{"compound": "alpha-quartz GeO2", "space_group": "P3121", "system": "Al on Ge's site next to interstitial H", "method": "HSE06", "remark": "shallow levels aren't counted", "highest stable charge state [e]": 1, "lowest stable charge state [e]": 0}
{"compound": "rhombohedral perovskite LaAlO3", "system": "calcium replacing lanthanum paired with silicon replacing aluminum", "method": "HSE06", "remark": "shallow levels aren't counted", "highest stable charge state [e]": 1, "lowest stable charge state [e]": 0}
{"compound": "monoclinic ZrO2", "space_group": "No. 14", "system": "hydrogen interstitial paired with an oxygen self-interstitial", "method": "HSE06", "remark": "shallow levels aren't counted", "highest stable charge state [e]": 3, "lowest stable charge state [e]": -3}
{"compound": "zinc-blende GaSb", "space_group": "F-43m", "system": "Be on Ga's site next to a vacancy of Ga", "method": "HSE06", "remark": "Be_Ga–v_Ga can rearrange into a lower defect; shallow levels aren't counted", "highest stable charge state [e]": -1}